Calculations on lead at the indium position in InGaSbAs in R3m (1 of 7 replaced) with SCAN (remark: doubtful) yield an electronic density of states near the Fermi level (within about 0.4 eV) of 0.182 states/eV per atom.
With PBE+D3(BJ), we obtain for HfTiS₂Se₂ in P2/m (remark: doubtful) an electronic density of states near the Fermi level (within about 0.2 eV) of 0.131 states/eV per atom.
Calculations on a rock-salt TiC(001) slab (slab thickness = 6.4 Å) with DFT (r2SCAN) yield a γ_surf of 1.83 J/m². In experiments on TiC (Fm-3m), the mean surface energy is 1.19 J/m² (face).
With DFT (PBE), we obtain for a TiMoN₂(101̄0) slab in P3̄m1 (slab thickness = 7.4 Å) a work function Φ of 3.96 eV.